Computed values

HSE06 hybrid DFT run on TiRu2IrCo4 [C2/m, no. 12], neutral titanium vacancy defect (VTi), 32-atom supercell, referenced to the pure elements (remark: doubtful: it includes the strain energy of another functional's geometry) finished: formation energy E_f = -12.8 eV